DFT results

We ran AM05 on layered hexagonal AlN (space group P63/mmc) (started as P63/mmc) and found that its formation energy per atom is -1.4 eV atom⁻¹. In experiments on AlN (wurtzite, P63mc), the formation enthalpy is -318.4 kJ/mol (300 K).
We ran AM05 on orthorhombic Fe7Pt8Mn (space group Cmmm, #65) (remark: doubtful: it includes the strain energy of another functional's geometry) and found that its formation energy per atom is -0.2 eV atom⁻¹.
When orthorhombic SiSSe (space group I2_12_12_1, #24) is calculated with PBE, the formation energy per atom is -0.5 eV atom⁻¹.
We ran PBE on cubic lead zirconium oxide (started as Pmmm) and found that its formation energy per atom is -2.4 eV atom⁻¹.
We ran PBEsol on rhombohedral AgCu5Al2 (space group R-3m, #166) and found that its formation energy per atom is -0.1 eV atom⁻¹.
When tetragonal AgLiZnS2 (space group I-4m2, #119) is calculated with PET-OMat-S (machine-learned potential), the formation energy per atom is -0.5 eV atom⁻¹.
We ran AM05 on tetragonal InPS4 (space group I-4, #82) and found that its formation energy per atom is -0.3 eV atom⁻¹.
When Sn2SbAuTe5 (space group P3m1) is calculated with rev-vdW-DF2, the formation energy per atom is -0.1 eV atom⁻¹.
When orthorhombic TmDy2Mn2Si3 (space group Cmcm, #63) is calculated with PBE, the formation energy per atom is -0.6 eV atom⁻¹.
When HfTiMo2Si8 (space group Pm) is calculated with optB88-vdW (remark: doubtful: it includes the strain energy of another functional's geometry), the formation energy per atom is -0.2 eV atom⁻¹.
When tetragonal GeBiSbSe4 (space group I-4m2, #119) is calculated with MACE-MPA-0 (machine-learned potential), the formation energy per atom is -0.2 eV atom⁻¹.
We ran PBEsol on orthorhombic Pt3Cd3AlAs (space group Pmm2, #25) and found that its formation energy per atom is -0.3 eV atom⁻¹.
When Zn2SiGeSb4 (space group Pc) is calculated with r2SCAN, the formation energy per atom is 0.0 eV atom⁻¹.
We ran PET-OMat-S (machine-learned potential) on rhombohedral Al2B3P5 (space group R3m, #160) and found that its formation energy per atom is -0.3 eV atom⁻¹.
When cubic ZrS2 (zirconium disulphide) (space group Fd-3m, #227) is calculated with SevenNet-0 (machine-learned potential), the formation energy per atom is -1.5 eV atom⁻¹. Experimentally, ZrS2 (hexagonal, P-3m1) has a formation enthalpy of -577.4 kJ/mol (298 K).
We ran PET-OMat-S (machine-learned potential) on orthorhombic TiW2CN2 (space group Amm2, #38) and found that its formation energy per atom is -0.5 eV atom⁻¹.
When tetragonal YIn2AlN4 (space group I-4m2, #119) is calculated with PBE (remark: doubtful: it includes the strain energy of another functional's geometry), the formation energy per atom is -0.4 eV atom⁻¹.
We ran PBEsol on orthorhombic Pd5NiGe3 (space group Amm2, #38) and found that its formation energy per atom is -0.5 eV atom⁻¹.
We ran PBEsol on tetragonal ordered HfVGe0.5Si0.5 (space group P4mm, #99) and found that its formation energy per atom is -0.7 eV atom⁻¹.
We ran LDA on tetragonal SrPtGe3 (space group I4mm, #107) and found that its formation energy per atom is -0.7 eV atom⁻¹.
When orthorhombic CoNiB (space group Fmmm, #69) is calculated with SevenNet-0 (machine-learned potential), the formation energy per atom is -0.3 eV atom⁻¹.
When BiSb (space group Fm-3m) is calculated with AM05, the formation energy per atom is 0.0 eV atom⁻¹.
When cubic In2AuBi (space group F-43m, #216) is calculated with r2SCAN, the formation energy per atom is 0.1 eV atom⁻¹.
We ran PBEsol on orthorhombic Pb3SnTi2O9 (space group Pmm2, #25) and found that its formation energy per atom is -2.1 eV atom⁻¹.
We ran PBE+D3 on Cs3HI2 (space group P4/mmm) and found that its formation energy per atom is -1.2 eV atom⁻¹.
We ran PBE on orthorhombic Ba2TiSnO6 (space group Amm2, #38) and found that its formation energy per atom is -2.6 eV atom⁻¹.
When orthorhombic lanthanum orthotantalate is calculated with r2SCAN (remark: doubtful: it includes the strain energy of another functional's geometry), the formation energy per atom is -3.6 eV atom⁻¹.
When trigonal ZnCd5Te6 (space group P31m, #157) is calculated with PET-MAD-S 1.6 (machine-learned potential), the formation energy per atom is -0.6 eV atom⁻¹.
When hexagonal WVSe4 (space group P-6m2, #187) is calculated with rev-vdW-DF2, the formation energy per atom is -0.6 eV atom⁻¹.
We ran r2SCAN on tetragonal AgSi2 (space group I4/mcm, #140) and found that its formation energy per atom is 0.7 eV atom⁻¹.
When rhombohedral ordered Ga0.6Al0.4As0.6Sb0.4 (space group R3m, #160) is calculated with PBEsol, the formation energy per atom is -0.2 eV atom⁻¹.
When monoclinic CoPdNi2Ge4 (space group Pm, #6) is calculated with MACE-MPA-0 (machine-learned potential), the formation energy per atom is -0.3 eV atom⁻¹.